DFT results

- hexagonal LaGa3O6 (#194): r2SCAN magnetic moment per atom 0.00 μ_B/atom
- trigonal Li3LaAs2 (#164): r2SCAN+rVV10 bulk modulus 55 GPa
- hexagonal chromium(III) nitride (#187), double counting: fixed, bands: pbesol, kelvin: 600: PBEsol+DMFT at 600 K with a fixed double counting, paramagnetic gap in the paramagnetic DMFT spectral function 0.0 eV, ratio of the DMFT effective mass to the band mass 1.38, electronic specific heat coefficient γ per formula unit from dynamical mean-field theory 6.4 mJ/(mol K²), largest persistent on-site moment along one axis in the paramagnetic DMFT solution 0.34 Bohr magnetons, highest DMFT-calculated instantaneous local moment along the quantization axis 1.95 Bohr magnetons
- tetragonal LaFe2Ge2 (#139): PBEsol enthalpy of formation -0.49 eV atom⁻¹